Formula, Symmetry, Method, Result
AgBr₃Rb, I4/mmm, r2SCAN+rVV10, E_form -1.04 eV/atom
FeLiO₅S, Pnma, r2SCAN+U, mass density 3.38 g/cm³; energy relative to competing phases 67 meV atom⁻¹
FeRuSb, F4̄3m, r2SCAN, mass density 8.54 g/cm³; energy relative to competing phases 132 meV atom⁻¹; cohesive energy 4.51 eV/atom; DOS at E_F 0.29 per eV per atom
PPt, P6₃/mmc, PBE, net magnetization 0.00 μB/atom